First-principles data

WMo3N4 [C2/m] | PBE | unit cell dimension a: 12.45 Å | b: 2.858 Å | c-axis length: 4.950 Å | mass density: 10.85 g cm⁻³ | nearest-neighbor distance averaged over all atoms: 2.174 Å | interaxial angle β in the conventional cell: 113.4 °
Al$_{2}$PSb [R3m, #160] | HSE06 | calculated lowest direct bandgap: 1.079 eV
Cd4S2TeSe [Amm2] | Stillinger-Weber (force field) | incompressibility: 54 GPa
Ti5CN4 [R-3m], on the lattice of Hf5CN4 | PBE | average DOS within approximately ±0.2 eV of the Fermi level: 0.497 states/eV per atom